{"compound": "breakdown of CH2CC(C)CHCHC already adsorbed on Ni/Si-terminated NiSi(111) into CH2CCCHCHC* and adsorbed C", "method": "harmonic transition-state theory on RPBE//rev-vdW-DF2", "remark": "the surface itself rearranges", "log10 of the backward rate constant in s⁻¹ (300 °C, per site at unit coverages)": 2.7}
{"compound": "third transition state in the aqueous cleavage of the Si-N bond of Si(NHSiH3)2(OH)-NHSiH3 (a cluster model of silicon nitride) by NH2OH (by its O)", "system": "3 further explicit waters, etchant at 1 mol/L, associative path; at this point: Si-N breaks", "method": "ωB97M-V/SMD//B3LYP-D4", "Si-N Wiberg bond order (bond to the leaving group)": 0.16, "intrinsic atomic orbital charge on the central Si [e]": 1.79, "intrinsic atomic orbital charge on the leaving N [e]": -0.99}
{"compound": "4H-SiC", "space_group": "P63mc", "system": "N on C's site next to interstitial O, 4H polytype, charge -1, Cs symmetry, local vibrational mode: the highest of 2 found about its light atoms", "method": "DFT (r2SCAN)", "remark": "further local modes may be missing", "harmonic wavenumber [cm-1]": 1039, "harmonic wavenumber (¹⁸O in place of ¹⁶O at the defect's O) [cm-1]": 1011}
{"compound": "cyclo-CH2CH2CHCHCH adsorbed on Co(0001)", "method": "rev-vdW-DF2", "net Bader charge on the adsorbate [e]": -0.37, "work function change on adsorption (one adsorbate per 0.85 nm²) [eV]": -1.01, "highest harmonic wavenumber of the adsorbate [cm-1]": 3032}
{"compound": "alpha-Si3N4", "system": "Re_Si center, 6c site, 4-fold coordinated by nitrogen, average site–N distance 1.74 Å", "method": "DD-RSH-CAM", "remark": "spin-orbit coupling matters here, and is left out; less sure for a partly filled d or f shell", "transition level above valence band (+2/+1) [eV]": 0.90, "transition level below conduction band (+2/+1) [eV]": 6.36, "transition level above valence band (+1/0) [eV]": 3.00, "transition level below conduction band (+1/0) [eV]": 4.25, "transition level above valence band (0/-1) [eV]": 4.26, "transition level below conduction band (0/-1) [eV]": 2.99}
{"compound": "a 5-layer stack of WS2 in AbA BcB AbA BaB AbA stacking", "system": "sites lettered from the bottom, anions in capitals", "method": "HSE06 on r²SCAN+rVV10 geometries", "remark": "not checked against measurements", "calculated band gap [eV]": 1.69}
{"compound": "palladium thallium hydride Pd3TlH", "space_group": "#221", "system": "DFT-r2SCAN optimised crystal structure", "method": "r²SCAN + Boltzmann transport with a constant relaxation time", "remark": "this method missed its lab check on Hall coefficients for a constant mean free path; the mean Hall coefficient's sign depends on the scattering that is assumed", "ordinary weak-field Hall coefficient at 295 K (negative if electron-like) [×10⁻¹⁰ m³/C]": -7.94}
{"compound": "wurtzite ZnO", "space_group": "P63mc", "system": "vacancy on Zn's site, charge -2, no free-carrier scattering, 1e20 defects/cm³, averaged over directions", "method": "PBEsol (partly with r²SCAN force constants) + T-matrix and Boltzmann transport", "remark": "the same calculation in r2SCAN missed its lab check on dopants that give free carriers; the defect's scattering is probably a little low; a lower structure may have been missed; this charge state may not be the stable one; rough, as an atom is too loosely held to be harmonic", "lattice thermal conductivity at 300 K (free paths limited by boundaries to 20 nm) [W/(m K)]": 7.46, "lattice thermal conductivity at 300 K (free paths limited by boundaries to 100 nm) [W/(m K)]": 11.7, "lattice thermal conductivity at 300 K (free paths limited by boundaries to 1000 nm) [W/(m K)]": 16.2}
{"compound": "bare tetragonal SrTiO3(001), TiO2-ended", "system": "etch step Cl2(g) → Cl (on 1 O and 1 Ti) + Cl (on 1 Ti) (Cl2 breaking its Cl-Cl bond), 1.21 nm² cell", "method": "transition-state theory on r²SCAN+rVV10", "remark": "not checked against measurements; a lower path may exist", "log10 of the rate of crossing the barrier in s⁻¹ (from the gas at 1 Torr, per free site, 250 °C)": 4.7, "log10 of the rate of crossing the barrier in s⁻¹ (from the gas at 1 Torr, per free site, 600 °C)": 3.6, "log10 of the rate constant of crossing the barrier in s⁻¹ (from the adsorbed state, 25 °C)": 6.8, "log10 of the rate constant of crossing the barrier in s⁻¹ (from the adsorbed state, 250 °C)": 9.1, "log10 of the rate constant of crossing the barrier in s⁻¹ (from the adsorbed state, 600 °C)": 10.3}
{"compound": "hydroxylated α-Al2O3(0001), with 15.3 bridging OH per nm²", "system": "band of the Al-O stretch of OH bonded to two Al (mixed with the motion of the slab's own bonds; 3 modes per cell) at the reacting site after the step O-H* + HfCl4 → O-HfCl3* + HCl, 1.4 nm² cell", "method": "DFT (PBEsol)", "remark": "not checked against measurements; the product may have lower forms; less sure, as it couples to atoms that were held; rough, from few k-points", "infrared intensity (per cell, summed over both in-plane directions) [km/mol]": 540}
{"compound": "bare ruthenium(0001)", "system": "reaction [C6H17N2Si]* + HfCp2Cl2 → Cl* + [C6H17N2Si]Hf(C5H5)2Cl* (HfCp2Cl2 = dichlorobis(cyclopentadienyl)hafnium) at a full inhibitor layer of bis(dimethylamino)dimethylsilane (bound by SiMe2(NMe2)2 → SiC6H17N2* + ½ H2; 1.9 per nm²), 10 Pa gas pressure, 1.57 nm² cell", "method": "transition-state theory on optB88-vdW//r²SCAN+rVV10", "remark": "not checked against measurements; from a constrained structure, not a true saddle; the product can fall back, so it assumes a further step that takes 1 s; the true top may be higher; with estimated vibrations", "log10 of the net rate per site in s⁻¹, ignoring competing reactions (150 °C)": -15.8, "log10 of the net rate per site in s⁻¹, ignoring competing reactions (250 °C)": -15.6, "log10 of the net rate per site in s⁻¹, ignoring competing reactions (350 °C)": -15.4}
{"compound": "phosphorus-doped SiGe (F-43m) with a dopant concentration of 3.7×10²⁰ atoms/cm³ (1.56% of the silicon replaced)", "system": "neutral dopants arranged periodically in an ordered alloy, fixed undoped r2SCAN cell, without spin-orbit interaction", "method": "TASK on r²SCAN geometries", "remark": "the same calculation in HSE06 missed its lab check", "calculated change in the band gap (undoped host with as many electrons in jellium) [eV]": -0.013, "optical effective mass (undoped host with as many electrons in jellium) [m_e]": 0.322, "unscreened plasma energy (undoped host with as many electrons in jellium) [eV]": 1.25}
{"compound": "elementary step Al(C2H5)* + * → Al* + C2H5* on NiAl(110) (Al/Ni termination)", "method": "rev-vdW-DF2", "remark": "this method missed its lab check", "activation barrier from the adsorbed reactant [eV]": 1.41}
{"compound": "OH-terminated amorphous SiO2 (4.1 OH nm⁻²)", "system": "reaction C5H9O2* + H2 → tBuCOOH + H* at a full inhibitor layer of pivalic acid (bound by tBuCOOH + OH* → C5H9O2* + H2O; 2.8 per nm²), 10 Pa gas pressure, 1.45 nm² cell", "method": "transition-state theory on HSE06-D3(BJ)//r²SCAN+rVV10", "remark": "r2SCAN+rVV10 missed its lab check on layers' densities and losses; one patch of a glass that a learned potential made; the slab has a lower form", "Arrhenius activation energy of the reaction from the adsorbed state (250 °C) [eV]": 1.89, "log10 of the rate constant of the reaction from the adsorbed state in s⁻¹ (250 °C)": -8.4, "log10 of the reverse rate constant in s⁻¹ (250 °C)": 0.7, "log10 of the reaction probability per collision (250 °C)": -20.6}
{"compound": "low-density amorphous InGaZnO4 (5.24 g/cm³)", "system": "Zn atom (neighbours O at 1.99, 2.02, 2.06, 2.07 and 2.19 Å; nearest metal Ga at 2.63 Å), defect-free, melt-quenched sample 5", "method": "HSE06 ΔSCF on r²SCAN geometries", "remark": "not checked against measurements; a learned potential made the glass", "core-level Zn 2p binding-energy shift (relative to its element's mean in the defect-free film) [eV]": -0.04}
{"compound": "gaseous [BCl2(SMe)]2", "method": "PBE0-D3(BJ)", "B-Cl distance (centre to ligand) [Å]": 1.798, "B-S distance (centre to ligand) [Å]": 1.978, "intrinsic atomic orbital charge on the central B [e]": -0.07, "Bader charge on the central B [e]": 1.79, "distance between the two central atoms [Å]": 2.644}
{"compound": "the reaction NO* → N* + O* on N/Ti-terminated TiN(100)", "method": "optB88-vdW//rev-vdW-DF2", "remark": "not checked against measurements", "reaction energy (each species adsorbed separately) [eV]": -1.12}
{"compound": "F_O in amorphous In-Ga-Zn-O (In:Ga:Zn = 1:3:6)", "system": "oxygen position formerly bound to gallium (1.79 Å) and zinc (1.90, 2.00 Å), electron chemical potential at the CBM, atomic references ½F2 and ½O2", "method": "DFT (r2SCAN)", "remark": "a learned potential made the glass; not checked against measurements; one site in one model; in a larger cell the conduction band may take its electrons", "formation energy (charge -1) [eV]": 0.70}
{"compound": "ruthenium at a coherent Σ3 (111)[1-10] twin boundary in face-centered cubic copper", "system": "substituted for Cu, areal solute concentration 3.01 atoms/nm²", "method": "DFT (r2SCAN)", "remark": "the solute's site lies off the boundary plane", "shortest Ru-Cu distance [Å]": 2.53, "Bader charge of the Ru solute [e]": -0.25, "expansion normal to the boundary, relative to the clean one [Å]": 0.07}
{"compound": "Mo", "space_group": "#229", "method": "PBEsol + non-self-consistent spin-orbit coupling on rescaled r²SCAN geometries", "remark": "not checked against measurements", "bulk ballistic conductance per area at 300 K (along [10-1]) [×10¹⁵ S/m²]": 1.22}
{"compound": "AlF(ads) on Rh(211)", "method": "RPBE//rev-vdW-DF2", "remark": "the same calculation in rev-vdW-DF2 missed its lab check", "adsorption energy (negative if bound) [eV]": -3.40, "formation energy (against Al(s), HF(g) and H2(g)) [eV]": -3.34}
{"compound": "the Σ3 (111)[1-10] symmetric tilt grain boundary in bcc Fe", "method": "DFT (PBEsol)", "remark": "the same calculation in r2SCAN missed its lab check; a lower structure may exist; the boundary has opposed moments", "grain boundary energy [J/m²]": 1.898}
{"compound": "an extra Au atom in amorphous As2Se3", "system": "mean over cells' lowest sites", "method": "DD-PBE0 on r²SCAN geometries", "remark": "not checked against measurements; a learned potential made the glass; the guest binds to a flaw of the glass in some cells", "transition level above valence band (+1/-1) [eV]": 0.94}
{"compound": "an isolated pair of neutral Kr and Rb atoms", "system": "lowest electronic state found, head-on collision, by centre-of-mass energy", "method": "scalar-relativistic PBE0", "remark": "not checked against measurements", "distance of closest approach (at 1000 eV) [Å]": 0.627, "distance of closest approach (at 3000 eV) [Å]": 0.4427}
{"compound": "Ti(CH3)I3* → TiI3* + CH3* on Al-terminated Al3Ti(110)", "method": "rev-vdW-DF2", "remark": "this method puts whole depositions too far uphill", "reaction energy (each species adsorbed separately) [eV]": 0.10}
{"compound": "amorphous In-Ga-Zn-O (In:Ga:Zn = 1:3:2)", "system": "O atom (bonded to 3 In and 1 Ga; 3.89 Å from the defect) at an O vacancy holding one H (charge +1; as H on metal; the missing O was bonded to 1 In and 3 Ga; nearest metals Ga at 1.6 Å, Ga at 2.3 Å, In at 2.4 Å, Ga at 2.5 Å and Ga at 3.1 Å)", "method": "DFT (r2SCAN)", "remark": "not checked against measurements; a learned potential made the glass; without the cell's charged background, about 0.2 eV higher per unit of positive charge; with the core hole its sign may differ", "initial-state O 1s binding-energy shift (relative to its element's mean in the defect-free film) [eV]": 0.10, "initial-state O 1s binding-energy shift (relative to the same atom without the defect) [eV]": -0.10}
{"compound": "dissociation of gas-phase TaF2Cl2⁺ into TaFCl2⁺ and F", "method": "ωB97M-V//ωB97X-D3(BJ)", "remark": "not checked against measurements", "dissociation energy at 0 K [eV]": 6.19}
{"compound": "molybdenum silicide Mo3Si", "space_group": "#223", "system": "V_Si center", "method": "PBEsol + transition-state theory with r²SCAN vibrations", "remark": "the same calculation in r2SCAN missed its lab check on diffusion in compounds; an unusually large prefactor, for which the harmonic approximation is untested", "log10 of the defect's own diffusion coefficient in cm²/s at 300 °C": -37.5}
{"compound": "gas-phase electron–C2H2 collision process yielding the C2H⁺ fragment ion, a neutral H atom and 2 free electrons", "system": "parent molecule: acetylene", "method": "ωB97M-V//ωB97X-D3(BJ)", "thermochemical threshold energy at 0 K [eV]": 17.25}
{"compound": "bare W(110)", "system": "tris(tert-butoxy)(hydroxy)silane adsorbed, 1.13 nm² cell", "method": "optB88-vdW//r²SCAN+rVV10", "remark": "not checked against measurements; crowded by its periodic images; the adsorbed molecule has a nearly broken bond", "molecular adsorption energy (negative if bound) [eV]": -1.61}
{"compound": "gas-phase reaction Sr(NEtMe)2 → Sr(NHMe)(NEtMe) + C2H4", "method": "ωB97M-V//PBE0-D3(BJ)", "remark": "not checked against measurements", "reaction enthalpy at 298 K [kJ/mol]": 87.5, "Gibbs energy of reaction at 298 K and 1 bar [kJ/mol]": 35, "Gibbs energy of reaction at 500 K and 1 bar [kJ/mol]": -1, "Gibbs energy of reaction at 700 K and 1 bar [kJ/mol]": -37}
{"compound": "SiF2I2* on the Si-terminated RhSi(011) surface (MnP structure type, axes b < a < c)", "method": "rev-vdW-DF2", "shortest bond from adsorbate I to surface Si [Å]": 3.13, "shortest bond from adsorbate I to surface Rh [Å]": 2.90, "F-Si bond length within the adsorbate [Å]": 1.59, "longest Si-I bond length within the adsorbate [Å]": 2.48}